At the GGA-PBEsol level, Sc₂RuIn in P4/mmm shows a ρ(300 K) of 14.1 micro-ohm cm.
At the GGA-PBEsol level, chalcopyrite AgFeSe₂ (remark: without LO-TO splitting) shows a highest Γ-point phonon frequency of 277 cm-1.
According to HSE06+D3(BJ), In₂Bi₂Te₅ in P-3m1 has an average DOS within approximately ±0.2 eV of the Fermi level of 0.281 states/eV per atom.
According to mBEEF, Cu2NiSiSe2Te2 in C2 (remark: doubtful: it includes the strain energy of another functional's geometry) has an E_f of -0.16 eV atom⁻¹.